First-principles data

DD-PBE0 on HSE06 geometries gives the Cl_O–Sc_Zr pair in monoclinic zirconium oxide [No. 14] (charge -1, spin 1/2, on the O site with 3 Zr at a mean 2.09 Å, about C1 symmetry, nucleus: Zr with 7 O at 2.07 to 2.28 Å, 3.14 Å from the atom with the most spin) (remark: hardly checked against measurements for such a metal; the orbital term is left out, and may be large; the isotropic part lacks core polarization) an axial hyperfine parameter b of ⁹¹Zr (defined by A∥ = a + 2b) of -6.95 MHz.